{"formula": "gaseous SiEt2", "case": "name: diethylsilicon", "xc": "binary-encounter-Bethe (BEB) theory on Hartree-Fock orbitals with an ωB97M-V threshold", "remark": "not checked against measurements", "peak total electron-impact ionisation cross-section [Å²]": 15.0, "E(σ_max) for electron-impact ionization [eV]": 68}